First-principles data

At the PBEsol level, interstitial C at the asymmetric 61.9° grain boundary (1 -5 5)/(-7 -1 1) (Σ17) in fluorite CoSi2 (site ranked 3 of 107 from the most stable by a learned potential, 0.99 solute atoms per nm²) (remark: not checked against measurements; may depend on the cell's size) shows an E_seg (vs. most stable site in bulk CoSi2, negative = bound) of -0.36 eV.